Calculated properties

## TaWMo2S8 (Pm, no. 6), neutral tungsten-on-molybdenum antisite defect (site 2 of 2), simulation box of 24 atoms
rVV10 results
electronic DOS in a window of about ±0.4 eV centered on the Fermi energy: 0.257 states/eV per atom

## AuCu5 (Cmmm, no. 65), neutral copper-site vacancy (site 2 of 3), simulation box of 36 atoms
PBEsol results
electronic DOS in a window of about ±0.4 eV centered on the Fermi energy: 0.296 states/eV per atom

## Cu3AsS4 (P-43m, no. 215)
r2SCAN results
electronic DOS in a window of about ±0.4 eV centered on the Fermi energy: 0.348 states/eV per atom

## Co7Pd3Ni2 (Amm2)
r2SCAN results
electronic DOS in a window of about ±0.4 eV centered on the Fermi energy: 0.895 states/eV per atom
DOS spin polarization near E_F: -69.88 %
largest single-site spin moment (m_max): 2.029 Bohr magnetons

## V3Mo2Rh (P4/mmm)
SCAN+rVV10 results
electronic DOS in a window of about ±0.4 eV centered on the Fermi energy: 0.821 states/eV per atom

## Ir3Ga2Al (P4/mmm, no. 123), indium incorporated on the gallium sublattice, 1/8 substitution
PBEsol results
remark: doubtful: the average over energy may be far from the value at the Fermi level itself, and can even change the other way
electronic DOS in a window of about ±0.4 eV centered on the Fermi energy: 0.273 states/eV per atom

## MgZr2Al (I4/mmm, no. 139), neutral hydrogen interstitial defect, simulation box of 32 atoms
PBEsol results
electronic DOS in a window of about ±0.4 eV centered on the Fermi energy: 0.815 states/eV per atom

## CaCdFe2Ge4O12 (C2, no. 5)
r2SCAN results
remark: doubtful
electronic DOS in a window of about ±0.4 eV centered on the Fermi energy: 0.120 states/eV per atom

## Hf2PdNiSi4 (Pm, no. 6)
r2SCAN+rVV10 results
electronic DOS in a window of about ±0.4 eV centered on the Fermi energy: 0.444 states/eV per atom

## SrZn2 (P6/mmm, no. 191)
HSE06 results
electronic DOS in a window of about ±0.4 eV centered on the Fermi energy: 0.609 states/eV per atom

## Ba3ScBi2O9 (P-3m1, no. 164), antimony incorporated on the bismuth sublattice, 1/4 substitution
SCAN results
electronic DOS in a window of about ±0.4 eV centered on the Fermi energy: 0.113 states/eV per atom

## SrPd3P (C2/m, no. 12), cadmium incorporated on the palladium sublattice (12-fold site), 1/18 substitution
r2SCAN results
electronic DOS in a window of about ±0.4 eV centered on the Fermi energy: 0.371 states/eV per atom

## MgIrAgIn (F-43m, no. 216), neutral silver-on-iridium antisite defect, simulation box of 32 atoms
LDA results
electronic DOS in a window of about ±0.4 eV centered on the Fermi energy: 0.378 states/eV per atom

## LaPdGa (P-62m), In substituting for Pd (next to 3 Ga and 6 La), 16.7% In
LDA results
electronic DOS in a window of about ±0.4 eV centered on the Fermi energy: 0.650 states/eV per atom

## Nb14WRh (Cmmm, no. 65)
LDA results
electronic DOS in a window of about ±0.4 eV centered on the Fermi energy: 1.074 states/eV per atom

## La6CoZn2 (P-62m, no. 189), cadmium incorporated on the zinc sublattice, 1/6 substitution
r2SCAN results
electronic DOS in a window of about ±0.4 eV centered on the Fermi energy: 1.126 states/eV per atom

## Ti3RhCo2Ir6 (P2/m)
LDA results
electronic DOS in a window of about ±0.4 eV centered on the Fermi energy: 0.912 states/eV per atom

## TiHf4NbC6 (P3m1, no. 156), vanadium incorporated on the hafnium sublattice (site 1 of 4), 1/16 substitution
PBEsol results
electronic DOS in a window of about ±0.4 eV centered on the Fermi energy: 0.224 states/eV per atom

## ZrPd6Au2 (C2/m, no. 12), neutral zirconium-site vacancy, simulation box of 36 atoms
HSE06 results
electronic DOS in a window of about ±0.4 eV centered on the Fermi energy: 0.398 states/eV per atom

## Ti5Co6Cu (C2/m, no. 12), neutral cobalt-site vacancy (13-fold site), simulation box of 24 atoms
r2SCAN results
electronic DOS in a window of about ±0.4 eV centered on the Fermi energy: 0.758 states/eV per atom

## IrNiGe2Si2 (R-3m, no. 166), bismuth incorporated on the germanium sublattice, 1/8 substitution
TM results
electronic DOS in a window of about ±0.4 eV centered on the Fermi energy: 0.311 states/eV per atom

## Cu3AgV4O12 (Im-3, no. 204)
r2SCAN results
electronic DOS in a window of about ±0.4 eV centered on the Fermi energy: 0.373 states/eV per atom

## CuCo2Sn2 (Pmma, no. 51), aluminum incorporated on the tin sublattice (6-fold site), 25% Al substitution
r2SCAN results
electronic DOS in a window of about ±0.4 eV centered on the Fermi energy: 0.566 states/eV per atom
DOS spin polarization near E_F: -24.31 %
total spin moment m_s of the cell: 3.121 Bohr magnetons
largest single-site spin moment (m_max): 0.935 Bohr magnetons

## ZrNbCAs (P-3m1), neutral As-on-C antisite (next to 6 Nb), 32-atom cell
r2SCAN results
electronic DOS in a window of about ±0.4 eV centered on the Fermi energy: 0.257 states/eV per atom